Computed values

Crystal, Space group, Method, Remark, Highest Γ-point phonon frequency [1/cm]
Be3ZnSeTe3, "Pm, no. 6", HISS+SOC, without LO-TO splitting, 534